Computed values

an isolated slab with 6 metal-atom layers built from bulk P21/c HfO₂ in the (100) orientation (with 1 H2O taken up on each face per 27 Å² cell) was studied in one-shot HSE06 on r²SCAN+rVV10 orbitals and geometries (remark: this method missed its lab check; sensitive to the arrangement of H; the k-mesh can miss a band edge), where its depth of the bulk valence band maximum below the average of the two surface vacuum levels equals 7.67 eV.
a free-standing (001) film of 6 cation layers cut from monoclinic (P21/c) ZrO2 (at -1.5% biaxial strain, bare) was studied in HSE06 on r²SCAN+rVV10 geometries (remark: not checked against measurements; the k-mesh can miss a band edge), where its IP (average of both sides) equals 8.21 eV, its electron affinity χ (two-surface average) equals 3.10 eV and its computed Eg (counting any surface states) equals 5.1 eV.
a T-phase (P42/nmc) Hf₀.₅Zr₀.₅O₂ (001) film with 8 layers of metal ions and vacuum on both sides (indexed on a 3.6 × 3.6 × 5.2 Å cell, Hf and Zr in alternate planes, in-plane lattice relaxed, with areas as cut, bare) was studied in r²SCAN+rVV10 (remark: not checked against measurements; the film left that phase as it relaxed, and what it became depends on the search; the k-mesh can miss a band edge), where its IP (average of both sides) equals 8.32 eV, its electron affinity χ (two-surface average) equals 3.92 eV and its computed Eg (counting any surface states) equals 4.4 eV.